[PBE] ThCr2Si2-type BaPd2As2 (space group I4/mmm), (100) surface, 8.9 Å film: density of states N(E) averaged over approximately E_F ± 0.2 eV = 0.389 states/eV per atom
[LDA] Fe2CoNi (space group Imm2), (100) surface, 3.7 Å film: density of states N(E) averaged over approximately E_F ± 0.2 eV = 1.227 states/eV per atom, spin polarisation in the vicinity of the Fermi level = -68.43 %, largest local magnetic moment (spin contribution) = 3.067 Bohr magnetons